Simulation summary

formula & space group & theory & result \\
\hline
Ni₆Se₅F & Cmm2 & r²SCAN+rVV10 & formation energy from the elements -0.3 eV atom⁻¹ \\
hexagonal pentavanadium trisilicide & - & PBE & largest site-resolved magnetic moment 0.25 Bohr magnetons; magnetization 0.09 T; magnitude of the spin polarisation P at the Fermi energy 20 %; magnetic energy difference ΔE = E_other − E_FM (lowest-energy other order) 1 meV per magnetic atom \\